Relaxed structures from a DFT study of Hf on Al's site next to Mg on Al's site in AlN (P63mc)

They can include metastable forms, forms that only their symmetry keeps from distorting, and reference structures, such as a clean host or a free molecule. Many lattices were held, and may come from another functional. Learned potentials proposed many of the starting structures, and made any amorphous part.

A supercell with the defect (78 Al, 1 Hf, 1 Mg and 80 N atoms, charge +1, net moment 1 μB), relaxed in HSE06:
160
Lattice="-12.4285 0 0 6.2142 -5.3817 9.9579 -1.5536 13.4542 0" pbc="T T T"
Al -6.209 1.796 0.003
Al -3.114 1.804 0.004
Al -12.463 1.86 0.004
Al -9.285 1.862 0.007
Al -10.874 4.5 0
Al -7.753 4.501 0.008
Al -4.665 4.482 0.008
Al -1.564 4.504 0.004
Al -12.426 7.168 0.002
Al -9.309 7.159 0.006
Al -6.211 7.176 0.009
Al -3.124 7.157 0.011
Al -10.839 9.803 0.003
Al -1.588 9.782 0.014
Al -7.757 9.857 0.003
Al -4.67 9.86 0.005
Al -9.253 12.554 0.006
Al -6.217 12.556 0.006
Al -3.191 12.57 0.015
N -7.748 -0.898 1.898
N -4.684 -0.893 1.901
N -10.769 -0.834 1.939
N -1.67 -0.827 1.881
N -9.305 1.819 1.898
N -6.217 1.795 1.898
N -3.122 1.819 1.898
N 0.001 1.8 1.899
N -10.87 4.479 1.898
N -7.761 4.494 1.908
N -4.671 4.485 1.907
N -1.555 4.484 1.9
N -3.126 7.144 1.91
N 0.015 7.149 1.898
N -9.315 7.168 1.908
N -6.216 7.176 1.912
N -1.555 9.725 1.88
N -10.87 9.862 1.899
N -7.766 9.862 1.908
N -4.665 9.865 1.91
Mg -1.59 11.637 2.436
Al -10.858 0.95 2.513
Al -7.763 0.9 2.49
Al -4.662 0.901 2.486
Al -1.576 0.918 2.483
Al -9.313 3.605 2.494
Al -6.216 3.585 2.492
Al -3.112 3.6 2.489
Al -0.001 3.599 2.491
Al -10.867 6.268 2.489
Al -7.761 6.282 2.505
Al -4.675 6.269 2.504
Al -1.553 6.276 2.485
Al -3.116 8.938 2.483
Al 0.005 8.938 2.483
Al -9.315 8.961 2.492
Al -6.214 8.966 2.501
Al -10.827 11.649 2.514
Al -7.762 11.657 2.494
Al -4.687 11.67 2.485
N -9.306 -1.798 4.403
N -6.215 -1.792 4.391
N -3.117 -1.79 4.39
N -7.77 0.897 4.389
N -4.661 0.9 4.389
N -1.555 0.913 4.388
N 1.558 0.917 4.401
N -9.32 3.593 4.391
N -6.217 3.583 4.39
N -3.106 3.594 4.388
N 0.001 3.591 4.389
N -7.763 6.282 4.415
N -4.672 6.277 4.417
N -1.55 6.278 4.386
N 1.558 6.273 4.388
N -9.323 8.969 4.389
N -6.215 8.966 4.415
N -3.111 8.961 4.388
N 0.009 8.961 4.389
N 0 -1.793 4.62
Al -7.755 -0.891 4.987
Al -4.67 -0.892 4.978
Al -1.62 -0.851 4.996
Al 1.621 -0.856 4.997
Al -9.31 1.807 4.986
Al -6.214 1.791 4.979
Al -3.114 1.805 4.976
Al -0.004 1.806 4.986
Al -7.767 4.478 4.977
Al -4.663 4.471 4.971
Al -1.553 4.485 4.977
Al 1.554 4.483 4.98
Al -9.328 7.176 4.975
Al -6.218 7.175 5.007
Al -3.103 7.166 4.967
Al 0.007 7.163 4.973
Al -1.551 9.786 4.998
Al -7.777 9.872 4.971
Al -4.655 9.872 4.969
Al 1.556 9.859 4.986
N -6.229 -3.572 6.867
N -3.092 -3.574 6.867
N 0.002 -3.592 6.889
N 3.105 -3.587 6.883
N -7.772 -0.891 6.881
N -4.66 -0.895 6.878
N -1.55 -0.89 6.885
N 1.555 -0.896 6.886
N -6.215 1.788 6.879
N -3.104 1.788 6.875
N 0.001 1.796 6.881
N 3.104 1.788 6.879
N -7.772 4.467 6.876
N -4.656 4.462 6.868
N -1.552 4.482 6.877
N 1.552 4.482 6.877
N -9.336 7.18 6.874
N -3.092 7.18 6.865
N 0 7.177 6.871
N -6.217 7.175 6.967
Al -7.818 6.249 7.438
Al -4.613 6.246 7.414
Al -6.216 9.029 7.415
Al -6.219 -1.777 7.467
Al -3.109 -1.782 7.469
Al 0.002 -1.793 7.471
Al 3.114 -1.796 7.475
Al -7.77 0.902 7.474
Al -4.659 0.9 7.468
Al -1.549 0.911 7.476
Al 1.55 0.906 7.476
Al -6.213 3.579 7.463
Al -3.097 3.576 7.466
Al 0.001 3.589 7.473
Al 3.095 3.577 7.469
Al -1.542 6.274 7.462
Al 1.542 6.273 7.464
Al -3.112 8.966 7.467
Al 0.01 8.962 7.473
Al 3.105 8.974 7.464
N -4.658 -4.324 9.319
N -4.529 6.202 9.319
N -1.559 -4.488 9.37
N 1.553 -4.485 9.37
N 4.664 -4.475 9.364
N -6.225 -1.754 9.364
N -3.091 -1.755 9.364
N -0.001 -1.797 9.368
N 3.104 -1.787 9.37
N -4.655 0.904 9.367
N -1.542 0.899 9.37
N 1.544 0.886 9.37
N 4.654 0.909 9.372
N -6.207 3.589 9.362
N -3.082 3.56 9.367
N 0.001 3.581 9.371
N 3.076 3.556 9.364
N 4.533 6.204 9.358
N -1.528 6.268 9.36
N 1.522 6.267 9.358
Hf -6.2 7.187 9.886
